Compound; System; Functional; Remark; ¹⁷O NMR quadrupolar coupling parameter C_Q [MHz]
amorphous InGaZnO4 of low density (5.24 g/cm³); "O atom (bonded to 1 In, 1 Ga and 1 Zn; 3.54 Å from the defect) at interstitial H (charge -1; as a hydroxyl; nearest metals Zn at 2.4 Å, In at 2.7 Å, Zn at 2.8 Å, In at 2.9 Å and In at 2.9 Å)"; HSE06 on r2SCAN geometries; "such values missed their lab check; a learned potential made the glass; it may ionize in a larger cell; metals trap two of the electrons, and in HSE06 such forms are almost never as stable as charge +1"; 5.60